First-principles data

Task: estimate the DFT (LDA) result for zinc blende GaN doped with Ti on 18.8% of cation sites, charge-compensated by cation vacancies on 6.25% of cation sites (zero external stress, random alloy modelled by one Ga36Ti9N48 SQS) (remark: not checked against measurements).
Answer: unit-cell parameter a 4.477 Å

Task: estimate the DFT (LDA) result for magnesium-doped zinc blende ZnO, 50 at.% on the cation sublattice (zero external stress, random alloy modelled by one Zn24Mg24O48 SQS) (remark: not checked against measurements).
Answer: unit-cell parameter a 4.501 Å